crystal  case  functional  remark  C_Q(⁶⁷Zn) [MHz]  quadrupolar asymmetry
amorphous InGaZnO4 cooled from the melt at 3 K/ps  Zn atom (bonded to 4 O at 1.86 to 2.12 Å), defect-free quenched configuration #1  r2SCAN  such values missed their lab check; a learned potential made the glass  33.0  0.77